First-principles data

crystal & symmetry & method & result \\
\hline
tetragonal CaPd$_2$Zn$_2$ & I4/mmm, no. 139 & DFT-r2SCAN & Pd 4d electron count per atom (filled states) 9.6; centre of gravity of the occupied Pd 4d states with respect to the Fermi energy -3.14 eV; Zn 3d electron count per atom (filled states) 10; centre of gravity of the occupied Zn 3d states with respect to the Fermi energy -7.46 eV \\
monoclinic In$_2$Pd$_8$Ti & C2/m, no. 12 & DFT-r2SCAN & Ti 3d electron count per atom (filled states) 2.6; centre of gravity of the occupied Ti 3d states with respect to the Fermi energy -2.50 eV; Pd 4d electron count per atom (filled states) 9.3; centre of gravity of the occupied Pd 4d states with respect to the Fermi energy -2.91 eV; In 5s electron count per atom (filled states) 1.1; centre of gravity of the occupied In 5s states with respect to the Fermi energy -6.38 eV \\
Ta5Cu4Ge4 & I4/m & DFT-r2SCAN & Ta 5d electron count per atom (filled states) 4.2; centre of gravity of the occupied Ta 5d states with respect to the Fermi energy -2.63 eV; Cu 3d electron count per atom (filled states) 9.7; centre of gravity of the occupied Cu 3d states with respect to the Fermi energy -3.73 eV; Ge 4s electron count per atom (filled states) 1.3; centre of gravity of the occupied Ge 4s states with respect to the Fermi energy -10.19 eV \\
Rb2OsCl4F2 & I4/mmm & r2SCAN+rVV10 & Rb 4p electron count per atom (filled states) 6.0; DOS-weighted average of E − E$_{VBM}$ over occupied Rb 4p states -10.19 eV; Os 5d electron count per atom (filled states) 5.8; DOS-weighted average of E − E$_{VBM}$ over occupied Os 5d states -3.65 eV; Cl 3p electron count per atom (filled states) 5.5; DOS-weighted average of E − E$_{VBM}$ over occupied Cl 3p states -3.36 eV \\
tetragonal ClCs$_2$F$_5$Re & I4mm, no. 107 & DFT-r2SCAN & Cs 5p electron count per atom (filled states) 6.0; DOS-weighted average of E − E$_{VBM}$ over occupied Cs 5p states -7.73 eV; Re 5d electron count per atom (filled states) 4.5; DOS-weighted average of E − E$_{VBM}$ over occupied Re 5d states -3.41 eV; Cl 3p electron count per atom (filled states) 5.5; DOS-weighted average of E − E$_{VBM}$ over occupied Cl 3p states -3.24 eV \\
rhombohedral ErLiSe$_2$ & R$\bar{3}$m, no. 166 & DFT-r2SCAN & Er 5d electron count per atom (filled states) 1.8; Se 4p electron count per atom (filled states) 4.9; DOS-weighted average of E − E$_{VBM}$ over occupied Se 4p states -1.93 eV \\
trigonal Br$_6$PuSrTl & P$\bar{3}$1c, no. 163 & r2SCAN+U & Tl 6s electron count per atom (filled states) 2.0; DOS-weighted average of E − E$_{VBM}$ over occupied Tl 6s states -3.75 eV; Tl 6p electron count per atom (filled states) 0.7; Pu 6d electron count per atom (filled states) 1.9; Pu 5f electron count per atom (filled states) 5.2; DOS-weighted average of E − E$_{VBM}$ over occupied Pu 5f states -0.56 eV \\
BiSbTe3 & P21/m & r2SCAN+rVV10 & Bi 6s electron count per atom (filled states) 2.0; DOS-weighted average of E − E$_{VBM}$ over occupied Bi 6s states -10.92 eV; Bi 6p electron count per atom (filled states) 2.6; Sb 5s electron count per atom (filled states) 1.9; DOS-weighted average of E − E$_{VBM}$ over occupied Sb 5s states -8.73 eV; Sb 5p electron count per atom (filled states) 2.7 \\
orthorhombic CuMgNi$_{14}$ & Amm2, no. 38 & DFT-r2SCAN & Ni 3d electron count per atom (filled states) 8.8; centre of gravity of the occupied Ni 3d states with respect to the Fermi energy -2.22 eV; Cu 3d electron count per atom (filled states) 9.8; centre of gravity of the occupied Cu 3d states with respect to the Fermi energy -3.19 eV \\
tetragonal Cl$_4$SnSr & I$\bar{4}$m2, no. 119 & r2SCAN+rVV10 & Sn 5s electron count per atom (filled states) 1.9; DOS-weighted average of E − E$_{VBM}$ over occupied Sn 5s states -5.24 eV; Sn 5p electron count per atom (filled states) 1.3; Cl 3p electron count per atom (filled states) 5.6; DOS-weighted average of E − E$_{VBM}$ over occupied Cl 3p states -3.18 eV \\
triclinic C$_{10}$H$_{24}$GaN$_3$ & P$\bar{1}$, no. 2 & r2SCAN+rVV10 & N 2p electron count per atom (filled states) 3.4; DOS-weighted average of E − E$_{VBM}$ over occupied N 2p states -4.35 eV; H 1s electron count per atom (filled states) 0.7; DOS-weighted average of E − E$_{VBM}$ over occupied H 1s states -5.37 eV; Ga 4s electron count per atom (filled states) 0.9; DOS-weighted average of E − E$_{VBM}$ over occupied Ga 4s states -5.49 eV \\
orthorhombic As$_4$Ca$_3$Ni$_4$ & Immm, no. 71 & DFT-r2SCAN & Ni 3d electron count per atom (filled states) 9.0; centre of gravity of the occupied Ni 3d states with respect to the Fermi energy -1.83 eV; As 4s electron count per atom (filled states) 1.7; centre of gravity of the occupied As 4s states with respect to the Fermi energy -11.62 eV; As 4p electron count per atom (filled states) 4.2; centre of gravity of the occupied As 4p states with respect to the Fermi energy -3.71 eV \\
rhombohedral NaPo$_2$Sc & R$\bar{3}$m, no. 166 & r2SCAN+rVV10 & Sc 3d electron count per atom (filled states) 1.6; DOS-weighted average of E − E$_{VBM}$ over occupied Sc 3d states -2.23 eV; Po 6p electron count per atom (filled states) 4.8; DOS-weighted average of E − E$_{VBM}$ over occupied Po 6p states -2.36 eV \\
monoclinic GaS$_2$TeY$_4$ & P2/m, no. 10 & DFT-r2SCAN & Te 5s electron count per atom (filled states) 1.6; centre of gravity of the occupied Te 5s states with respect to the Fermi energy -12.63 eV; Te 5p electron count per atom (filled states) 4.5; centre of gravity of the occupied Te 5p states with respect to the Fermi energy -4.21 eV; S 3p electron count per atom (filled states) 4.7; centre of gravity of the occupied S 3p states with respect to the Fermi energy -5.14 eV \\
tetragonal AuIn$_2$Pd$_9$ & P4/mmm, no. 123 & DFT-r2SCAN & Pd 4d electron count per atom (filled states) 9.4; centre of gravity of the occupied Pd 4d states with respect to the Fermi energy -2.45 eV; Au 5d electron count per atom (filled states) 9.7; centre of gravity of the occupied Au 5d states with respect to the Fermi energy -4.21 eV; In 5s electron count per atom (filled states) 1.1; centre of gravity of the occupied In 5s states with respect to the Fermi energy -6.26 eV \\
triclinic C$_{17}$H$_{17}$N$_3$ & P$\bar{1}$, no. 2 & r2SCAN+rVV10 & C 2p electron count per atom (filled states) 2.9; DOS-weighted average of E − E$_{VBM}$ over occupied C 2p states -4.57 eV; H 1s electron count per atom (filled states) 0.7; DOS-weighted average of E − E$_{VBM}$ over occupied H 1s states -5.27 eV; N 2p electron count per atom (filled states) 3.1; DOS-weighted average of E − E$_{VBM}$ over occupied N 2p states -4.47 eV \\